| Crystal | Symmetry | Theory | Density of states within about 0.4 eV of the Fermi level [states/eV per atom] |
|---|---|---|---|
| TiMo3Se3Te5 | P1 | LDA | 0.482 |